First-principles data

Crystal  Space group  Theory  Result
CsClI6  R-3m  DFT-LDA  bulk modulus 15 GPa
AlIn4N2As3  R3m, no. 160  HSE  electronic density of states near the Fermi level (within about 0.2 eV) 0.073 states/eV per atom